First-principles data

amorphous InGaZnO<sub>4</sub> generated with a cooling rate of 270 K/ps, Zn atom (bonded to 4 O; 3.89 Å from the defect) at an O vacancy holding one H (charge +1; as H on metal; the missing O was bonded to 2 In, 1 Ga and 1 Zn; nearest metals Ga at 1.8 Å, In at 2.2 Å, In at 2.3 Å, Zn at 2.4 Å and In at 3.6 Å) | LAK on r2SCAN geometries (remark: such values missed their lab check; a learned potential made the glass) | C_Q (e²qQ/h) of ⁶⁷Zn: 27.5 MHz